crystal; space group; system; functional; remark; result
α-quartz germanium oxide; P3_121, #152; hydrogen interstitial neighboring the germanium vacancy (H_{i}–V_{Ge}), ground-state structure at each charge state q; HSE06 hybrid DFT; not checked against measurements; "relaxation volume (charge -1, Fermi level at the valence band top) -12.9 Å³; relaxation volume (charge -1, Fermi level at the conduction band bottom) -21.8 Å³; slope of the formation energy with tensile biaxial strain in the (001) plane (charge -1, Fermi level at the valence band top) 95 meV/%; slope of the formation energy with tensile strain under uniaxial stress along [100] (charge -1, Fermi level at the valence band top, minimum over orientations) -22 meV/%; slope of the formation energy with tensile strain under uniaxial stress along [100] (charge -1, Fermi level at the valence band top, maximum over orientations) 117 meV/%"
monoclinic HfO2; P21/c; Mg on Hf's site next to N on O's site, in its lowest form at each charge; HSE06 hybrid DFT; not checked against measurements; "relaxation volume (charge +2, Fermi level at the valence band top) 5.0 Å³; relaxation volume (charge +2, Fermi level at the conduction band bottom) 5.2 Å³"